Calculated properties

Calculations on Ca2CuAuN (P4/mmm) with r2SCAN meta-GGA yield an electronic density of states near the Fermi level (within about 0.2 eV) of 0.426 states/eV per atom, a direction-averaged Drude plasma frequency of 4.384 eV, a c-axis unscreened plasma energy of 5.806 eV, an orientationally averaged ρλ figure of merit of 15.60 10⁻¹⁶ Ω m², an in-plane ρ_0 × λ (⊥ c) of 22.61 10⁻¹⁶ Ω m² and a ρλ figure of merit for c-axis transport of 9.626 10⁻¹⁶ Ω m².
With r2SCAN+D3(BJ)+SOC, we obtain for Pd3TeS3Se2 (Cm) (remark: doubtful: the average over energy may be far from the value at the Fermi level itself, and can even change the other way) an electronic density of states near the Fermi level (within about 0.2 eV) of 0.378 states/eV per atom.
Calculations on Al2ScPd2 (C2/m) (with the lattice vectors of Mg2ScPd2) with HSE06 hybrid DFT yield an electronic density of states near the Fermi level (within about 0.2 eV) of 0.238 states/eV per atom.
Calculations on MnRh2 (C2/m) (with the lattice vectors of MnPd2) with r2SCAN meta-GGA yield an electronic density of states near the Fermi level (within about 0.2 eV) of 1.092 states/eV per atom, a spin polarisation near the Fermi level of 35.34 % and a max. atomic spin moment m_s of 4.068 μB.
Calculations on Mg2ZrIn (P4/mmm) with r2SCAN+SOC yield an electronic density of states near the Fermi level (within about 0.2 eV) of 0.453 states/eV per atom and a mean carrier speed at the Fermi energy of 4.719 10⁵ m/s.
With DFT-LDA, we obtain for Hf2S3Te (P3m1) an electronic density of states near the Fermi level (within about 0.2 eV) of 0.248 states/eV per atom.
With DFT-LDA, we obtain for NiCu2Al (I4/mmm) an electronic density of states near the Fermi level (within about 0.2 eV) of 0.402 states/eV per atom and a mean carrier speed at the Fermi energy of 7.243 10⁵ m/s.
With TPSS, we obtain for ZrTiGe (I4/mmm) an electronic density of states near the Fermi level (within about 0.2 eV) of 0.925 states/eV per atom and a relative energy vs. the P-62m polymorph of 22.96 meV/atom.
With GGA-PBEsol, we obtain for C54 TiSi2 (Fddd) (-1.2% biaxial strain in the (001) plane) an electronic density of states near the Fermi level (within about 0.2 eV) of 0.365 states/eV per atom, an E(ε) − E(0) of 4.409 meV/atom and a mean in-plane stress σ_∥ (positive = tensile) of -4.540 GPa.
Calculations on Ta3Mo5 (Im-3m) with r2SCAN meta-GGA yield an electronic density of states near the Fermi level (within about 0.2 eV) of 0.484 states/eV per atom, a G_H of 97.18 GPa, a Young's modulus (Voigt–Reuss–Hill average) of 258.0 GPa, an elastic stiffness constant C11 of 434.3 GPa, an elastic stiffness constant C12 of 157.1 GPa and an elastic stiffness constant C44 of 76.37 GPa.
With r2SCAN+D3(BJ), we obtain for Sc4OSe3 (Cmmm) (remark: doubtful: the average over energy may be far from the value at the Fermi level itself, and can even change the other way) an electronic density of states near the Fermi level (within about 0.2 eV) of 0.401 states/eV per atom.
Calculations on LaTiAu2Zn (I-4m2) with GGA-PBEsol yield an electronic density of states near the Fermi level (within about 0.2 eV) of 0.980 states/eV per atom, a G_H of 23.06 GPa, a Young's modulus (Voigt–Reuss–Hill average) of 64.46 GPa, an elastic stiffness constant C11 of 116.1 GPa, an elastic stiffness constant C12 of 100.9 GPa and an elastic stiffness constant C13 of 92.10 GPa.
With optB88-vdW, we obtain for V2ZnN (R-3m) (on the lattice of Ti2ZnN) an electronic density of states near the Fermi level (within about 0.2 eV) of 0.712 states/eV per atom and a mean carrier speed at the Fermi energy of 2.693 10⁵ m/s.
Calculations on HfNbMo2C4 (Pmm2) with HSE06 hybrid DFT yield an electronic density of states near the Fermi level (within about 0.2 eV) of 0.340 states/eV per atom.
With GGA-PBEsol, we obtain for Si4C3Ge (P-43m) ((001)-plane biaxial strain: +1.5%) (remark: doubtful: the k-mesh, or the interpolation on it, may be too coarse) an electronic density of states near the Fermi level (within about 0.2 eV) of 0.136 states/eV per atom.
Calculations on KAu2SbSe4 (I-42m) with r2SCAN meta-GGA (remark: doubtful: it relaxed to a cell whose proportions differ from the given one's by over 8%) yield an electronic density of states near the Fermi level (within about 0.2 eV) of 0.156 states/eV per atom.
Calculations on Ba2Cu3S5 (Cmmm) (+3% equibiaxial strain in (001), other strain components zero) with HISS (remark: doubtful: it relaxed to a cell whose proportions differ from the given one's by over 8%) yield an electronic density of states near the Fermi level (within about 0.2 eV) of 0.095 states/eV per atom, an E(ε) − E(0) of 19.77 meV/atom and a mean in-plane stress σ_∥ (positive = tensile) of 3.955 GPa.
Calculations on Sb3Se2 (R-3m) (with the lattice vectors of Sb3Te2) with r2SCAN+SOC yield an electronic density of states near the Fermi level (within about 0.2 eV) of 0.773 states/eV per atom.
With HSE06 hybrid DFT, we obtain for BaCuSn (P-6m2) an electronic density of states near the Fermi level (within about 0.2 eV) of 0.517 states/eV per atom and a mean carrier speed at the Fermi energy of 5.589 10⁵ m/s.
Calculations on Zr4SnPN2 (P-6m2) with HISS yield an electronic density of states near the Fermi level (within about 0.2 eV) of 0.252 states/eV per atom.
Calculations on MgHfPt2 (Fm-3m) with GGA-PBEsol yield an electronic density of states near the Fermi level (within about 0.2 eV) of 0.468 states/eV per atom, a mean carrier speed at the Fermi energy of 7.913 10⁵ m/s, a G_H of 43.54 GPa, a Young's modulus (Voigt–Reuss–Hill average) of 120.5 GPa, an elastic stiffness constant C11 of 199.1 GPa and an elastic stiffness constant C12 of 160.6 GPa.
Calculations on BaGa2H2 (P-3m1) with r2SCAN meta-GGA yield an electronic density of states near the Fermi level (within about 0.2 eV) of 0.042 states/eV per atom.
Calculations on AgCu (P4/nmm) (with the lattice vectors of RhCu) with r2SCAN meta-GGA yield an electronic density of states near the Fermi level (within about 0.2 eV) of 0.246 states/eV per atom.
Calculations on TaMoVCrC2 (P4mm) (+2% uniaxial strain along [110], other dimensions held) with MS2 yield an electronic density of states near the Fermi level (within about 0.2 eV) of 0.516 states/eV per atom.
Calculations on ScAu4Zn3 (P4/mmm) (with the lattice vectors of TiAu4Zn3) with r2SCAN+SOC yield an electronic density of states near the Fermi level (within about 0.2 eV) of 0.316 states/eV per atom.
Calculations on LaPt2Al (R-3m) with AM05+SOC yield an electronic density of states near the Fermi level (within about 0.2 eV) of 0.517 states/eV per atom.
With r2SCAN meta-GGA, we obtain for Ti4InAlC2 (P-6m2) an electronic density of states near the Fermi level (within about 0.2 eV) of 0.302 states/eV per atom.
Calculations on AuYTe2 (R3m) with rVV10 yield an electronic density of states near the Fermi level (within about 0.2 eV) of 0.537 states/eV per atom and a mean carrier speed at the Fermi energy of 1.600 10⁵ m/s.
Calculations on Zr2Ru (P-3m1) with WC yield an electronic density of states near the Fermi level (within about 0.2 eV) of 1.190 states/eV per atom.
Calculations on TiNbVBi (I4/mmm) ((100)-plane biaxial strain: -0.5%) with GGA-PBEsol yield an electronic density of states near the Fermi level (within about 0.2 eV) of 0.755 states/eV per atom, an E(ε) − E(0) of 0.709 meV/atom and a mean in-plane stress σ_∥ (positive = tensile) of -1.231 GPa.
With r2SCAN meta-GGA, we obtain for ZrZnGa2 (P4/mmm) (at a pressure of 1.5 GPa) an electronic density of states near the Fermi level (within about 0.2 eV) of 0.217 states/eV per atom and a mean carrier speed at the Fermi energy of 9.898 10⁵ m/s.
Calculations on famatinite Cu3SbS4 (I-42m) (uniaxially strained by -1% along [100]) with r2SCAN meta-GGA yield an electronic density of states near the Fermi level (within about 0.2 eV) of 0.145 states/eV per atom, an E(ε) − E(0) of 0.303 meV/atom and a uniaxial stress (tension positive) of -0.521 GPa.